Calculated properties

[DD-PBE0 on HSE06 geometries] cubic In2O3, complex formed by F incorporated on the O sublattice and N incorporated on the O sublattice, charge +1, spin 1/2, about C1 symmetry, nucleus: F with 4 In at 2.28 to 2.37 Å, part of the defect, 2.72 Å from the atom with the most spin: isotropic ¹⁹F hyperfine coupling constant = 38.1 MHz, anisotropic hf coupling A_aniso of ¹⁹F (A∥ = A_iso + 2A_aniso) = 23.9 MHz, atomic spin population (Voronoi partitioning) = 0.014 electrons
[HSE06] monoclinic HfO2, complex formed by F incorporated on the O sublattice and an O vacancy defect, charge 0, spin 1/2, on the O site with 4 Hf at a mean 2.20 Å and the O site with 3 Hf at a mean 2.08 Å, about C1 symmetry, nucleus: F with 3 Hf at 2.13 to 2.26 Å, part of the defect, 2.21 Å from the atom with the most spin (remark: in a test radical the isotropic part was over 25% off the all-electron value): isotropic ¹⁹F hyperfine coupling constant = 31.5 MHz, anisotropic hf coupling A_aniso of ¹⁹F (A∥ = A_iso + 2A_aniso) = 21.9 MHz
[r2SCAN on HSE06 geometries] alpha-quartz SiO2, complex formed by an interstitial F atom and an interstitial H atom, charge -1, spin 1/2, about C1 symmetry, nucleus: F with 1 Si at 1.70 Å, part of the defect, 2.55 Å from the atom with the most spin (remark: this charge is never the stable one; in a test radical the isotropic part was over 25% off the all-electron value): isotropic ¹⁹F hyperfine coupling constant = 13.2 MHz, anisotropic hf coupling A_aniso of ¹⁹F (A∥ = A_iso + 2A_aniso) = 23.4 MHz
[r2SCAN on HSE06 geometries] sinoite (Si2N2O), complex formed by F incorporated on the O sublattice and a N vacancy defect, charge -1, spin 1/2, about C1 symmetry, nucleus: F with 1 Si at 1.68 Å, part of the defect, 1.68 Å from the atom with the most spin (remark: in a test radical the isotropic part was over 25% off the all-electron value): isotropic ¹⁹F hyperfine coupling constant = 103 MHz, anisotropic hf coupling A_aniso of ¹⁹F (A∥ = A_iso + 2A_aniso) = 25.7 MHz
[HSE06] 4H-SiC (space group P63mc), complex formed by F incorporated on the C sublattice and a Si vacancy defect, 4H polytype, charge -2, spin 1/2, on the hexagonal site of Si and the quasi-cubic site of C, about C1 symmetry, nucleus: F with 1 Si at 1.63 Å, part of the defect, 2.75 Å from the atom with the most spin (remark: in a test radical the isotropic part was over 25% off the all-electron value): isotropic ¹⁹F hyperfine coupling constant = 35.8 MHz, anisotropic hf coupling A_aniso of ¹⁹F (A∥ = A_iso + 2A_aniso) = 13.0 MHz
[HSE06] wurtzite GaN (space group P63mc), O on N's site next to interstitial F, charge +1, spin 1/2, about C1 symmetry, nucleus: F with 1 Ga at 1.84 Å, part of the defect, 2.18 Å from the atom with the most spin (remark: this charge is never the stable one; in a test radical the isotropic part was over 25% off the all-electron value): isotropic ¹⁹F hyperfine coupling constant = 301 MHz, anisotropic hf coupling A_aniso of ¹⁹F (A∥ = A_iso + 2A_aniso) = 118 MHz
[PBEsol on HSE06 geometries] rutile (TiO2), F incorporated on the O sublattice, charge 0, spin 1/2, about Cs symmetry, nucleus: F with 3 Ti at 2.08 to 2.14 Å, part of the defect, 2.08 Å from the atom with the most spin (remark: in a test radical the isotropic part was over 25% off the all-electron value): isotropic ¹⁹F hyperfine coupling constant = -5.18 MHz, anisotropic hf coupling A_aniso of ¹⁹F (A∥ = A_iso + 2A_aniso) = 8.12 MHz
[DD-PBE0 on HSE06 geometries] diamond cubic Si (space group Fd-3m), Zn on Si's site next to interstitial F, charge +1, spin 1, about Cs symmetry, nucleus: F with 1 Si at 1.64 Å and 1 Zn at 2.09 Å, part of the defect, 3.1 Å from the atom with the most spin (remark: the ground state is unsure; not fully relaxed; sensitive to the k-mesh): isotropic ¹⁹F hyperfine coupling constant = -5.21 MHz, anisotropic hf coupling A_aniso of ¹⁹F (A∥ = A_iso + 2A_aniso) = -2.59 MHz, atomic spin population (Voronoi partitioning) = 0.024 electrons